compound & case & functional & remark & result \\
\hline
hydroxylated Al2O3(0001) of the α phase, with 15.3 bridging OH groups per nm² & reaction O-H* + O-Al(OH)2* → (O)2Al(OH)* + H2O (condensation; following O-H* + AlMe3 → O-AlMe2* + CH4 and then O-AlMe2* + H2O → O-AlMe(OH)* + CH4 and then O-AlMe(OH)* + H2O → O-Al(OH)2* + CH4; the grafted Al is bonded to one O and one OH of the surface), 1.37 nm² cell & r2SCAN+rVV10 & - & zero-point correction to the activation barrier -0.08 eV; zero-point correction to the reaction energy to the separated products -0.11 eV \\
adsorbate-free InN(11-20) & reaction N2H4(g) → N2H3* + H* (dissociative adsorption; N2H3 goes to the In atom and H to the N atom) at two bonded surface atoms (bare In and bare N), 1.40 nm² cell & r2SCAN+rVV10 & - & ΔZPE‡ (transition state minus adsorbed state) -0.03 eV; zero-point energy correction to the transition-state energy relative to the separated reactants 0.02 eV; ZPE(adsorbed state before reaction) − ZPE(separated reactants) 0.05 eV; ZPE correction to the reaction energy, separated reactants → product 0.02 eV \\
amorphous SiO2 surface with an OH density of 4.1 nm⁻² & etch step (*O)Si(OH)3 + H2O(g) → *OH + Si(OH)4(g) (H2O breaking the last Si-O back bond, with a neighbouring group of the surface as the proton's relay; once the site has reacted with 1 H2O), at a site where one Si atom starts bonded to O at 1.61, O at 1.62, O at 1.63, O at 1.64 Å, 1.45 nm² cell & r2SCAN+rVV10 & one patch of a glass that a learned potential made; one site of one small amorphous model; the surface is metastable, as it has a lower form & zero-point energy correction to the activation barrier, relative to the adsorbed state -0.09 eV; ZPE correction to E_ads before reaction 0.12 eV \\
bare m-HfO2(-111) & reaction InMe3 → InMe2* + Me* (dissociative adsorption), 1.31 nm² cell & r2SCAN+rVV10 & the saddle may be that of another motion & zero-point correction to the barrier height measured from the adsorbed reactants -0.03 eV; zero-point energy correction to the transition-state energy relative to the separated reactants -0.01 eV \\
Ge(111) with each top-layer Ge atom bearing one H & reaction Ge-H* + SiH3(NiPr2) → Ge-SiH3* + HNiPr2 (ligand exchange on a hydrogen-ended surface), 1.25 nm² cell & r2SCAN+rVV10 & - & ΔZPE‡ (transition state minus adsorbed state) 0.12 eV; zero-point energy correction to the transition-state energy relative to the separated reactants 0.13 eV; ZPE(adsorbed state before reaction) − ZPE(separated reactants) 0.01 eV; ΔE_ZPE of the overall reaction, from separated reactants to separated products 0.08 eV \\
β-Si3N4(0001) surface with 6.0 OH groups and 6.0 NH groups per nm² & etch step (*N)2(*NH)Si(OH) + HF(g) + NH3(g) → (*N)2SiF(OH)···*NH2 + NH3(g) (HF adding across the Si-N back bond (to *NH), with NH3 as the proton's relay), 1.50 nm² cell & r2SCAN+rVV10 & a proton is already shared or passed in the adsorbed state; the saddle covers only a later part of the step; the surface is metastable, as it has a lower form & ΔZPE‡ (relative to the adsorbed state) 0.03 eV \\
clean InP(110) slab & reaction Te(C2H5)2(g) → TeC2H5* + C2H5* (dissociative adsorption; TeC2H5 goes to the In atom and C2H5 to the P atom) at two bonded surface atoms (bare In and bare P), 1.47 nm² cell & r2SCAN+rVV10 & - & zero-point correction to the barrier height measured from the adsorbed reactants -0.06 eV; zero-point energy correction to the transition-state energy relative to the separated reactants -0.04 eV; change in zero-point energy upon adsorption, before any reaction 0.02 eV; ZPE correction to the reaction energy, separated reactants to product 0.02 eV \\